Calculations on the band of the antisymmetric deformation of CH3 bonded to C (mixed with the scissor of CH2 bonded to C and N; 5 modes per cell) at the reacting site after the step O-H* + SiMe3(NEt2) → O-SiMe2(NEt2)* + CH4 on amorphous SiO₂ slab bearing 4.1 OH per square nanometer of surface (1.5 nm² per periodic cell) with rev-vdW-DF2 (remark: not checked against measurements; one small patch, and a learned potential made the glass; the product may have lower forms) yield an integrated IR absorption intensity per cell, polarised along the surface normal of 8.5 km/mol.